When strontium gadolinium copper oxide (Sr2GdCu3O7) in Pmmm is calculated with r²SCAN+U, the average volume per atom is 12.7 Å³/atom.
When Ag2HgSnTeSe3 in Cm is calculated with r²SCANh, the formation energy per atom is -0.29 eV atom⁻¹.
We ran HSE on Mg3HgSe4 in P-43m and found that its calculated Eg is 2.33 eV.
We ran r²SCAN on CaMgCu10 in Pmmm and found that its bulk modulus B0 is 111 GPa.